Computed values

CCSD(T)//ωB97X-D3(BJ) predicts that the gas-phase dissociative ionization e⁻ + MoO2(NEtMe) → MoO2⁺ + NEtMe + 2 e⁻ (remark: not checked against measurements; some of this molecule's thresholds have a large triples correction) has a thermochemical onset at 0 K of 12.52 eV.
r2SCAN-D4//ωB97X-D3(BJ) gives the gas-phase ion-pair formation e⁻ + Pt(CO)₂·C4H8O → Pt(CO)₂⁻ + C4H8O⁺ + e⁻ (thf: tetrahydrofuran) (remark: not checked against measurements) a thermochemical onset at 0 K of 8.17 eV.
ωB97M-V//ωB97X-D3(BJ) gives the gas-phase dissociative electron attachment e⁻ + YCl2(NMe2) → YCl(NMe2) + Cl⁻ (remark: not checked against measurements) a thermochemical onset at 0 K of 1.89 eV.
CCSD(T)//ωB97X-D3(BJ) predicts that the gas-phase ion-pair process e⁻ + NbCl₄(NCO) → NbCl₄⁺ + NCO⁻ + e⁻ (remark: not checked against measurements; some of this molecule's thresholds have a large triples correction) has a thermochemical onset at 0 K of 7.38 eV.
r2SCAN-D4//ωB97X-D3(BJ) predicts that the gas-phase dissociative electron attachment e⁻ + Hf(GeH3)(NMe2)3 → Hf(GeH3)(NMe2)2 + NMe2⁻ (remark: not checked against measurements) has a thermochemical onset at 0 K of 3.74 eV.
B2GP-PLYP-D3(BJ)//ωB97X-D3(BJ) predicts that the gas-phase dissociative ionization e⁻ + Co(CO)2(NO)(SMe2) → Co(CO)(NO)(SMe2)⁺ + CO + 2 e⁻ (remark: not checked against measurements; an electronic state is unsure) has a thermochemical onset at 0 K of 8.77 eV.
CCSD(T)//ωB97X-D3(BJ) gives the formation of the ReOF₄⁺/F⁻ ion pair in electron collisions with free ReOF₅ molecules (remark: not checked against measurements; some of this molecule's thresholds have a large triples correction) a thermochemical onset at 0 K of 9.95 eV.
ωB97M-V//ωB97X-D3(BJ) predicts that the gas-phase reaction e + TaF₄(NiPr₂) → TaF₄ + NiPr₂⁺ + 2e with rearrangement of the cation (remark: not checked against measurements) has a thermochemical onset at 0 K of 8.37 eV.
ωB97M-V//ωB97X-D3(BJ) gives the gas-phase dissociative electron attachment e⁻ + AsMe2(NiPr2) → AsMe(NiPr2) + CH3⁻ (remark: not checked against measurements) a thermochemical onset at 0 K of 2.59 eV.
PBE0-D3(BJ)//ωB97X-D3(BJ) predicts that electron-impact dissociative ionization of gaseous BCl₂(hfac) to neutral BCl₂ and a rearranged hfac⁺ cation, with 2 electrons leaving (hfac: hexafluoroacetylacetonato) (remark: not checked against measurements) has a thermochemical onset at 0 K of 15.44 eV.
r2SCAN-D4//ωB97X-D3(BJ) predicts that the gas-phase dissociative ionization e⁻ + Cu(acac)(C2Me2) → Cu(acac)⁺ + MeC≡CMe + 2 e⁻ (C2Me2: 2-butyne, acac: acetylacetonato) (remark: not checked against measurements; the double hybrid and the other functionals disagree) has a thermochemical onset at 0 K of 9.29 eV.
B2GP-PLYP-D3(BJ)//ωB97X-D3(BJ) gives the gas-phase dissociative ionization e⁻ + Hf(OMe)4(SMe2) → Hf(OMe)3(SMe2)⁺ + OCH3 + 2 e⁻ (remark: not checked against measurements) a thermochemical onset at 0 K of 9.24 eV.
ωB97M-V//ωB97X-D3(BJ) predicts that the gas-phase dissociative ionization e⁻ + Sc(NH2)(OiPr)2 → Sc(OiPr)2⁺ + NH2 + 2 e⁻ (remark: not checked against measurements) has a thermochemical onset at 0 K of 9.77 eV.
CCSD(T)//ωB97X-D3(BJ) gives the gas-phase electron–SnF₄(NH₃) collision process yielding the SnF₃(NH₃)⁺ fragment ion, a neutral F atom and 2 free electrons (remark: not checked against measurements) a thermochemical onset at 0 K of 12.60 eV.
CCSD(T)//ωB97X-D3(BJ) gives the gas-phase dissociative electron attachment e⁻ + NiCp(OH) → Ni(OH) + Cp⁻ (remark: not checked against measurements; spin-contaminated) a thermochemical onset at 0 K of 2.11 eV.
r2SCAN-D4//ωB97X-D3(BJ) predicts that dissociative electron attachment to TiCl₃N(SiMe3)2 in the gas phase yielding the TiCl₃⁻ anion and the neutral •N(SiMe3)2 radical (hmds: bis(trimethylsilyl)amido) (remark: not checked against measurements) has a thermochemical onset at 0 K of 1.94 eV.